Calculated properties

Within rev-vdW-DF2, rhombohedral BiMnO3 (space group R3c) is found to have a density of 8.488 g/cm³, a mean distance to the nearest neighbour of 2.062 Å, a lattice constant a of 5.561 Å, a lattice constant c of 13.67 Å and a shortest distance from Bi to another atom of 2.379 Å. Experimentally, BiMnO3 (perovskite) has a density of 8.43 g/cm³ (from unit-cell volume). rutile O2Ti (+2.4% biaxial strain in the (100) plane) was studied in r²SCAN0, where its calculated smallest direct gap equals 4.407 eV. Measurements on unstrained O2Ti (rutile, P42/mnm) find a smallest direct gap of 3.2 eV. hexagonal AlN3Zr4 (space group P63/mmc) was studied in DFT (r2SCAN), where its volume equals 14.2 Å³/atom. Na2ZnVO4 (space group P-6m2) was studied in PW91, where its volume equals 13.4 Å³/atom. Ge-IV (at 4 GPa) was studied in GFN1-xTB (tight binding) (remark: without LO-TO splitting), where its highest zone-center phonon frequency equals 232 cm-1. When Ge (diamond, Fd-3m) at ambient pressure is measured, the highest zone-centre phonon is 300.7 cm⁻¹ (single crystal, 298 K, Raman scattering). Within SevenNet-l3i5 (machine-learned potential), monoclinic AsOTa (space group C2/m) (remark: without LO-TO splitting) is found to have a highest zone-center phonon frequency of 625 cm-1. orthorhombic Mn2O8SSe (space group Amm2) (no spin) was studied in DFT-PBE, where its energy relative to the ferromagnetic start equals 1220 meV per Mn atom. tetragonal Co2Cu (space group I4/mcm) was studied in LDA (VWN), where its net magnetic moment equals 1.09 μB/atom. Within DFT-PBE, monoclinic Al4GaSb5 (space group Cm) (+2.4% biaxial strain in the (100) plane) is found to have a hole mass (harmonic mean over directions) of 0.098 m_e, an energy relative to the unstrained cell of 10.45 meV/atom and a mean in-plane stress, positive in tension of 2.247 GPa. rhombohedral GaLaO3 (space group R-3c) (-1.2% biaxial strain in the (0001) plane) was studied in DFT-PBE, where its lattice constant a equals 5.533 Å, its lattice constant c equals 13.57 Å, its density equals 7.106 g/cm³, its mean distance to the nearest neighbour equals 2.073 Å, its shortest distance from O to its first shell of neighbours equals 1.992 Å and its longest distance from O to its first shell of neighbours equals 1.992 Å. As measured, unstrained GaLaO3 (perovskite, Pnma) has a density of 7.208 g/cm³ (from unit-cell volume). As measured, unstrained GaLaO3 (trigonal, R-3c) has a = 5.543, c = 13.437 Å. monoclinic Cr2InO8Sb (space group C2/c) was studied in PBE+U, where its net magnetic moment equals 0.33 μB/atom. Within rev-vdW-DF2, hexagonal Br2NbP2W (space group P-6m2) (+0.8% biaxial strain in the (0001) plane) is found to have a volume of 19.5 Å³/atom.